First-principles data

RPBE at r²SCAN's lattice run on monoclinic ZrO2 (space group P21/c), Mg on Zr's site next to Si on Zr's site, charge -2, C1 symmetry (remark: the structure may be metastable in r2SCAN) finished: average Si–O bond length over 3 bonds to the defect Si = 1.654 Å